First-principles data

Formula & Symmetry & Case & Method & Theoretical bandgap energy [eV] \\
\hline
rubidium chromium fluoride (RbCrF6) & R-3 & (0001)-plane biaxial strain: -2.4% & HSEsol & 2.8 \\
indium germanide (In5Ge) & Cmmm & same cell size and shape as In5Sn & BEEF-vdW & 0.0 \\